CdTi(SO₄)₃ (R3c) was studied in r²SCAN + SOC, where its valence spin splitting equals 2 meV and its conduction spin splitting equals 0.00 meV.
BaSrSi₄O₄N₄ (P1) was studied in DFT-HSE06, where its calculated band gap equals 5.8 eV.
BaSrH₂F₆ (C2/c) was studied in DFT-r2SCAN, where its distance to the next valence band equals 0.00 eV.
Within DFT-r2SCAN, B2 YbIr is found to have a reflectance (450 nm) of 46 %, a reflectance (550 nm) of 56 %, a reflectance (633 nm) of 63 % and a reflectance (650 nm) of 64 %.
LaSc₃Co (Pm-3m) was studied in DFT-r2SCAN, where its electrons per atom (filled shells, Co 3d) equals 8.0 and its band centre from the Fermi level (filled shells, Co 3d) equals -2.03 eV.
SrNiPd₂Ga₄ (R-3m) was studied in DFT-r2SCAN, where its absorption of a small sphere in water (400 to 700 nm) equals 24 μm²/μm³ and its absorption of a small sphere in water (700 to 1350 nm) equals 5.6 μm²/μm³.
IrCu₂Zn₅ (I4/mmm) was studied in DFT-r2SCAN, where its bulk modulus equals 150 GPa.
Within r²SCAN+rVV10, KOsOCl₄ (C2/m) is found to have a hole mass (along b) of 0.31 m_e and a hole mass (at 3° from a) of 17 m_e.